crystal; symmetry; system; theory; remark; result
diffusion of the interstitial C along the coincidence interface of tetragonal MoSi2(110) with N-terminated wurtzite AlN(000-1); -; matched at 4:9 surface cells, rotated by 0.1°, AlN strained by -2.8% and -3.1%; DFT (r2SCAN); "this method missed its lab check; an idealized interface"; segregation energy referenced to the identical defect in bulk MoSi2 (negative values favor segregation) -3.57 eV
gaseous Sc(NMe2)3; -; name: tris(dimethylamido)scandium; ωB97M-V without VV10//ωB97X-D3(BJ); not checked against measurements; average static electronic dipole polarizability 21.8 Å^3
gaseous Ga(CH2tBu)Cl2; -; name: dichloro(neopentyl)gallium; G0W0@ωB97X-D3(BJ)//ωB97X-D3(BJ); -; binding energy of occupied level 1, counted from the highest, with levels of like energy grouped 10.6 eV
uncovered (0001) face of cobalt; -; "surface Co atom (bonded to 9 Co, and to Cl and Si of the adsorbate; 0.1 Å above the adsorbate-free surface's top heavy atom; one of 2 alike) beside the adsorbed product of the step SiCl4 → SiCl3* + Cl*, 1.19 nm⁻² coverage"; RPBE ΔSCF on r²SCAN+rVV10 geometries; "its lab check passed, but had no case like this; its calibration, in a metal, may not carry over; the product may have lower forms; about the mean of a spin-split line"; Co 2p3/2 binding energy (referenced to the Fermi level, calibrated to one measured line) 778.12 eV
wurtzite AlN co-doped with Ca (8.33% of cation sites) and Zr (8.33% of cation sites); -; (0001) film with εxx = εyy = -3% in the film plane, one Al40Ca4Zr4N48 SQS supercell, all dipoles reversed together via the layered hexagonal structure; DFT (LDA); "the same calculation in r2SCAN+rVV10 missed its lab check; real films switch at far lower fields"; "Ec,int from the path's maximum slope, forward direction 44.4 MV/cm; intrinsic coercive field from the maximum slope of the switching path, backward 41.6 MV/cm"
Au(100) surface carrying 5.9 adsorbed fluorine atoms per nm², with no termination before adsorption; -; removal of one surface atom as AuF(g), cell area 1.34 nm²; r²SCAN+rVV10; "not checked against measurements; an upper bound"; ΔE_removal at the most favorable site found, with any ligands drawn from the surface 3.84 eV
clean monoclinic HfO2(-111) surface; -; "C atom (bonded to H and 2 C; one of 4 alike) of intact adsorbed benzotriazole, 0.76 nm⁻² coverage"; r²SCAN ΔSCF on r²SCAN+rVV10 geometries; "its lab check passed, but had no case like this; at best metastable, as a reacted form is lower; less sure, as electrons probably drifted into a level that the hole pulls down"; C 1s binding energy (referenced to the vacuum level of the adsorbate-free surface, calibrated to one measured line) 290.87 eV
bixbyite In2O3 exposing an adsorbate-free (111) plane; -; "surface In atom (bonded to 5 O, and to Cl of the adsorbate; 0.9 Å below the adsorbate-free surface's top heavy atom; one of 2 alike) beside reacted Cl2 (split into Cl (on O) and Cl (on In)), 0.56 nm⁻² coverage"; r²SCAN ΔSCF on r²SCAN+rVV10 geometries; "its lab check passed, but had no case like this; other products may be lower"; "ΔEB(In 3d5/2) relative to the substrate line 0.23 eV; In 3d5/2 initial-state shift vs. the substrate line 0.14 eV; final-state contribution to the In 3d5/2 core-level shift relative to the substrate peak 0.09 eV"
amorphous multicomponent oxide with In, Ga and Zn cations in a mole ratio of 1:3:2; -; "O atom (bonded to 2 Ga and 1 Zn; to 2 Ga and 2 Zn without the defect; 1.65 Å from the defect) at an O vacancy (charge +2; the missing O was bonded to 2 Ga and 1 Zn; nearest metals Ga at 1.9 Å, Zn at 2.6 Å, Ga at 2.6 Å, Ga at 3.3 Å and Zn at 3.4 Å)"; LAK on r²SCAN geometries; "such values missed their lab check; a learned potential made the glass"; nuclear quadrupole coupling constant C_Q of ¹⁷O 5.16 MHz
bare MgO(100); -; etch step SOCl2(g) → Cl (on 1 Mg) + SOCl (on 2 Mg and 1 O), with the surface's Mg-O parted (SOCl2 breaking its S-Cl bond), 1.41 nm² cell; transition-state theory on rev-vdW-DF2//r²SCAN+rVV10; "not checked against measurements; a lower path may exist"; "log base 10 of the number of barrier crossings per second per open site from the gas at 25 °C and 1 Torr -1.2; log base 10 of the number of barrier crossings per second per open site from the gas at 250 °C and 1 Torr -0.5; log base 10 of the number of barrier crossings per second per open site from the gas at 600 °C and 1 Torr 0.0; log10 of the rate constant in s⁻¹ for passage from the adsorbed state through the TS at 25 °C 0.4; log10 of the rate constant in s⁻¹ for passage from the adsorbed state through the TS at 250 °C 5.5; log10 of the rate constant in s⁻¹ for passage from the adsorbed state through the TS at 600 °C 8.2"
rutile GeO2; P42/mnm; Cd on Ge's site, charge 0, spin 1, about D2h symmetry, nucleus: O with 3 Ge at 1.88 to 1.89 Å, 4.36 Å from the atom with the most spin, mean of 2 alike; r²SCAN on HSE06 geometries; in a test radical the isotropic part was over 25% off the all-electron value; "a_iso(¹⁷O) -6.18 MHz; ¹⁷O dipolar hyperfine coupling T (A∥ = a_iso + 2T) -3.81 MHz"
iridium; Fm-3m; (111) cleavage through a layer of interstitial H, 1 H per 2 primitive in-plane unit cells (planar density 7.82 × 10¹⁴ cm⁻²), electrically neutral cell, fracture plane between layers initially 2.22 Å apart; DFT (r2SCAN); -; "rigid-body separation energy E_sep at a crack opening of 0.25 Å 0.451 J/m2; rigid-body separation energy E_sep at a crack opening of 0.39 Å 0.868 J/m2; rigid-body separation energy E_sep at a crack opening of 0.45 Å 1.050 J/m2; rigid-body separation energy E_sep at a crack opening of 0.65 Å 1.615 J/m2; rigid-body separation energy E_sep at a crack opening of 0.9 Å 2.170 J/m2; rigid-body separation energy E_sep at a crack opening of 1.4 Å 2.824 J/m2"
cleavage of the Si–N bond of the silicon nitride cluster model Si(NH2)2(OH)-NHSiH3 by H3PO4 in aqueous solution; -; no further explicit waters, etchant at 1 mol/L, associative path; PBE0-D3(BJ)/SMD//B3LYP-D4; this method missed its lab check; "Gibbs free energy of association of the separated reactants into the reactant complex at 25 °C -37.8 kJ/mol; Gibbs free energy of the first transition state (Si-O bond formation and H transfer) relative to the separated reactants at 25 °C -11.1 kJ/mol; Gibbs energy change from the separated reactants to the first intermediate (adduct) at 25 °C -80.2 kJ/mol; Gibbs free energy change from the separated reactants to the second intermediate, an adduct, at 25 °C -47.6 kJ/mol; Gibbs energy ΔG of transition state 3 (hydrogen transfer step) with respect to infinitely separated reactants at 25 °C -45.1 kJ/mol; G(INT3, adduct) − G(separated reactants) at 25 °C -59.1 kJ/mol"
amorphous Ga-Zn mixed oxide with a molar Ga-to-Zn ratio of 5:1; -; "Ga atom (with a share of the trapped electrons; neighbours O at 1.85, 1.87 and 1.96 Å; nearest metal Zn at 2.64 Å; 1.7 Å from the defect) at an O vacancy (charge 0; the missing O was bonded to 2 Ga and 1 Zn; nearest metals Zn at 1.6 Å, Ga at 1.7 Å, Ga at 1.7 Å, Ga at 3.2 Å and Ga at 3.7 Å)"; HSE06 ΔSCF on r²SCAN geometries; "not checked against measurements; a learned potential made the glass"; Ga 2p chemical shift in binding energy, referenced to the average of all Ga sites in the defect-free film 0.06 eV
Cl loss from Ta(CH3)3Cl2* to give Ta(CH3)3Cl* and Cl* on the Al-terminated (110) facet of Al3Ta already carrying 17.2 H adatoms per nm²; -; A = 1.4 nm²; harmonic transition-state theory on optB88-vdW//rev-vdW-DF2; "the same calculation in rev-vdW-DF2 missed its lab check on clean surfaces' barriers; the barrier may be too high, as the path starts above the reactants' lowest state; the surface itself rearranges; the layer rearranges into a higher form than its reference, and a lower one may exist; the search may have missed a lower arrangement of the layer; may include a further rebuilding of the surface; any barrier to entering the layer is left out; may be too fast, as any rise to the separated fragments isn't counted"; base-10 logarithm of the reaction probability per incident gas molecule at 300 °C, if not blocked by the layer -6.3
C vacancy with added 4 H near the interface of nitrided SiO2 on the polar faces of 4H-SiC; -; 3.8 Å deep on the 4H-SiC side of interface 1, nitrided SiO2/Si-face 4H-SiC(0001); hybrid DFT (HSE06); "one site in one model; this method missed its lab check"; Fermi-contact term A_iso for Si-29, atom of highest spin density, q = +1 -53.7 MHz
clean TiC(100) surface with an adsorbed Pd_3 cluster; -; most stable isomer not lying flat on the surface; r²SCAN+rVV10; -; "closest Pd···Pd contact within the cluster 2.56 Å; minimum distance to surface C atoms 1.97 Å; net Bader charge of the cluster -0.55 e; Hirshfeld net spin population N↑ − N↓ of the cluster 0.7 μB; E_adh (vs. isolated cluster at its as-adsorbed geometry, positive if bound) 5.63 eV"
hydroxylated β-Ga2O3(010) surface with 5.8 terminal and 5.8 bridging OH groups per nm²; -; "O atom (in CHO2; bonded to C, and to Ga of the surface; one of 2 alike) of the adsorbed product of the step OH* + HCOOH → O2CH* + H2O, 0.73 nm⁻² coverage"; r²SCAN ΔSCF on r²SCAN+rVV10 geometries; "its lab check passed, but had no case like this; the product may have lower forms"; "O 1s binding energy (referenced to the vacuum level of the adsorbate-free surface, calibrated to one measured line) 537.31 eV; ΔEB(O 1s) relative to the substrate line 1.57 eV; O 1s initial-state shift vs. the substrate line 0.57 eV; final-state contribution to the O 1s core-level shift relative to the substrate peak 1.00 eV"
monoclinic zirconium oxide; P2_1/c; H interstitial neighboring an Y dopant on a Zr site, charge -1, spin 1/2, about C1 symmetry, nucleus: Zr with 7 O at 2.14 to 2.26 Å and 1 H at 2.35 Å, with the most spin; r²SCAN on HSE06 geometries; "hardly checked against measurements for such a metal; this charge is never the stable one; the orbital term is left out, and may be large; the isotropic part lacks core polarization; in a test radical the isotropic part was over 25% off the all-electron value"; axial hyperfine parameter b of ⁹¹Zr (defined by A∥ = a + 2b) -8.78 MHz
cubic BAs; F-43m; Cu on B's site, net spin 1 μB at charge -1 and 0 μB at charge -2; HISS; such values missed their lab check; "Eem^vert (e⁻ capture, initial q = -1) 0.90 eV; optical ionization energy (vertical) for electron detrapping from charge -2 1.16 eV; vertical optical emission energy, defect to valence band, charge -2 before capture 0.99 eV; vertical hole photoionization energy of the defect in charge state -1 1.24 eV"
β-trisilicon tetranitride; -; Gd dopant on a Si site, best-case growth conditions for incorporation, μ_Gd = -3.13 eV and μ_Si = -1.6 eV with the elemental standard states as zero; r²SCAN with HSE06 band edges; "not converged with the cell's size; an unsure finite-size correction; the guest's 4f shell is frozen; not checked against measurements"; E_form at the VBM (q = -3) 18.11 eV
dissociation of adsorbed Rh(CO)2 into adsorbed Rh(CO) and CO on mixed Al/Rh-terminated RhAl(110) precovered with 11.9 aluminum atoms per nm²; -; A = 1.01 nm²; harmonic transition-state theory on r²SCAN+rVV10//rev-vdW-DF2; "the same calculation in rev-vdW-DF2 missed its lab check on clean surfaces' barriers; the barrier may be too high, as the path starts above the reactants' lowest state"; "log10 of the forward rate constant in s⁻¹ at 200 °C 7.3; log10 of the forward rate constant in s⁻¹ at 300 °C 8.2; log10 of the forward rate constant in s⁻¹ at 400 °C 8.8"
H diffusion along the coincidence interface of Mo(110) with β-Si3N4(0001); -; 15:2 coincidence cell, rotation angle 19.5°, Si3N4 strained by 3.6% and 1.5%; DFT (PBEsol); "the same calculation in r2SCAN missed its lab check; an idealized interface"; "activation enthalpy of diffusion in the [-111] direction, including any defect formation enthalpy 1.11 eV; activation enthalpy of diffusion in the [1-12] direction, including any defect formation enthalpy 0.83 eV; activation energy in the easiest direction minus the bulk value 0.66 eV; Qgb,min − Q_bulk + E_seg -0.38 eV"
cubic yttrium(III) oxide; -; N dopant on an O site neighboring a N dopant on an O site, charge +1, spin 1/2, about C2 symmetry, nucleus: N with 1 N at 1.38 Å and 3 Y at 2.27 to 2.48 Å, part of the defect and with the most spin, mean of 2 alike; r²SCAN on HSE06 geometries; -; "quadrupolar coupling constant CQ for nitrogen-14 -4.30 MHz; spin density integrated over the atom's Voronoi cell 0.442 electrons"